Simulation summary

Crystal  Space group  Case  Method  Remark  Result
Ca2V2O7(O2)  C2/c  (001) surface, ending in O over O  r²SCAN  -  displacement of surface oxygen atoms away from the middle of the slab -0.56 Å
BeCu2GeS4(001) slab  I-42m  half a plane of Cu termination above 2 S  r²SCAN  -  displacement of surface copper atoms away from the middle of the slab -0.90 Å
Ca3AsN  Pm-3m  (110) surface, ending in half a plane of Ca over CaAsN  r²SCAN  The ionisation energy lies outside the usual range, so it may be wrong  displacement of surface calcium atoms away from the middle of the slab -0.53 Å
Sr2Te4Zr(011) slab  Pbam  Te termination above Sr  r²SCAN+rVV10  -  displacement of surface tellurium atoms away from the middle of the slab 0.19 Å
C2Cr6N(10-10) slab  P-31m  half a plane of Cr2N termination above Cr2C  r²SCAN  -  displacement of surface chromium atoms away from the middle of the slab -0.15 Å; displacement of surface nitrogen atoms away from the middle of the slab -0.02 Å
Al2MoO6(110) slab  P42/mnm  O (out of 3 O) termination above 2 O (out of 3 O) and Al4Mo2O6  r²SCAN  -  displacement of surface oxygen atoms away from the middle of the slab 0.11 Å
NiAs-type CuSn(10-11) slab  -  half a plane of Cu termination above Sn  r²SCAN  -  displacement of surface copper atoms away from the middle of the slab -0.54 Å
rhombohedral AgBiSe2(10-11) slab  -  half a plane of Ag termination above Se  r²SCAN  -  displacement of surface silver atoms away from the middle of the slab -1.27 Å
GeRhY(101) slab  Pnma  Y2Ge termination above Rh  r²SCAN  -  displacement of surface yttrium atoms away from the middle of the slab -0.06 Å; displacement of surface germanium atoms away from the middle of the slab -0.04 Å
Ga4Sr(101) slab  I4/mmm  half a plane of Sr termination above Ga  r²SCAN  -  displacement of surface strontium atoms away from the middle of the slab -0.32 Å
MoSi  P4/nmm  (100) surface, ending in MoSi over MoSi  r²SCAN  -  displacement of surface molybdenum atoms away from the middle of the slab -0.14 Å; displacement of surface silicon atoms away from the middle of the slab -0.04 Å
AlGa7O12(110) slab  P-1  Ga3AlO8 termination above 4 Ga  r²SCAN  -  displacement of surface gallium atoms away from the middle of the slab -0.11 Å; displacement of surface aluminum atoms away from the middle of the slab -0.16 Å
In4Pd2Sc(100) slab  P4/mmm  half a plane of PdIn2 termination above ScPdIn2  r²SCAN  -  displacement of surface palladium atoms away from the middle of the slab -0.55 Å; displacement of surface indium atoms away from the middle of the slab 0.00 Å
KPrS2(0001) slab  R-3m  half a plane of K termination above S  r²SCAN+rVV10  -  displacement of surface potassium atoms away from the middle of the slab -0.32 Å
CaYAgZn  P4mm  (100) surface, ending in half a plane of AgZn over CaY  r²SCAN  -  displacement of surface silver atoms away from the middle of the slab -0.10 Å; displacement of surface zinc atoms away from the middle of the slab -0.06 Å
As2BaO8Sn(100) slab  C2/m  O termination above O  r²SCAN  -  displacement of surface oxygen atoms away from the middle of the slab 0.27 Å
UH8C14O6  C2/m  (11-1) surface, ending in H (out of H2C2) over O, H, C, HC2 (out of H2C2) and C  r²SCAN+rVV10  -  displacement of surface hydrogen atoms away from the middle of the slab -0.31 Å
CdRh2O4  Fd-3m  (111) surface, ending in half a plane of Rh over Cd  r²SCAN  -  displacement of surface rhodium atoms away from the middle of the slab -0.04 Å
InP3(10-11) slab  R-3m  In termination above P  r²SCAN  -  displacement of surface indium atoms away from the middle of the slab -0.39 Å
ErPS(100) slab  Pnma  P termination above ErS  r²SCAN  -  displacement of surface phosphorus atoms away from the middle of the slab -0.05 Å
IrTa(001) slab  Pmma  Ta termination above 2 Ir  r²SCAN  -  displacement of surface tantalum atoms away from the middle of the slab -0.25 Å
Au2Ca5(110) slab  C2/c  Ca termination above Au  r²SCAN  -  displacement of surface calcium atoms away from the middle of the slab -0.33 Å
Sr2CaWO6  P21/c  (10-1) surface, ending in O over O  r²SCAN  -  displacement of surface oxygen atoms away from the middle of the slab -0.26 Å
Co5Ni2  C2/m  (112) surface, ending in Co5Ni2 over Co5Ni2  r²SCAN  -  displacement of surface nickel atoms away from the middle of the slab -0.02 Å; displacement of surface cobalt atoms away from the middle of the slab -0.06 Å
Mo2N(0001) slab  P63/mmc  half a plane of N termination above Mo  r²SCAN  -  displacement of surface nitrogen atoms away from the middle of the slab -0.38 Å
CeMnSi2(150) slab  Cmcm  Mn termination above 2 Si  r²SCAN  -  displacement of surface manganese atoms away from the middle of the slab -0.20 Å
C15 Fe2Zr(110) slab  -  half a plane of Fe termination above ZrFe  r²SCAN  -  displacement of surface iron atoms away from the middle of the slab -0.14 Å
Br11Nb4Rb(001) slab  Pmma  half a plane of Rb termination above Br  r²SCAN+rVV10  -  displacement of surface rubidium atoms away from the middle of the slab -0.80 Å
CaF4Pd(112) slab  I4/mcm  F termination above 2 F  r²SCAN  -  displacement of surface fluorine atoms away from the middle of the slab -0.03 Å
Al4OSi6Sr10(011) slab  Immm  half a plane of SrO termination above Si  r²SCAN  -  displacement of surface strontium atoms away from the middle of the slab 0.05 Å; displacement of surface oxygen atoms away from the middle of the slab -0.45 Å
As4CaMg5(10-12) slab  P-3m1  Mg termination above Mg and As  r²SCAN  -  displacement of surface magnesium atoms away from the middle of the slab -0.24 Å
AlF5Tl2(100) slab  Cmcm  half a plane of Tl termination above F  r²SCAN  -  displacement of surface thallium atoms away from the middle of the slab -0.12 Å